Calculations on a pair of neutral Sc and Sn atoms in vacuum (lowest electronic state found, head-on collision, vs. center-of-mass energy) with scalar-relativistic ωB97M-V (remark: not checked against measurements) yield a distance of closest approach (at 1000 eV) of 0.605 Å and a distance of closest approach (at 3000 eV) of 0.4155 Å.
Calculations on a Ga-on-Ge substitution in rutile GeO2 (space group P42/mnm, no. 136) (charge -1, atom: Ge with 6 O at 1.85 to 1.92 Å, 2.9 Å from the defect) with r²SCAN ΔSCF (remark: such values missed their lab check) yield a core-level Ge 2p binding-energy shift (relative to the perfect crystal) of -0.46 eV, an initial-state part of the Ge 2p shift (relative to the perfect crystal) of -0.47 eV and a final-state (screening) part of the Ge 2p shift (relative to the perfect crystal) of 0.01 eV.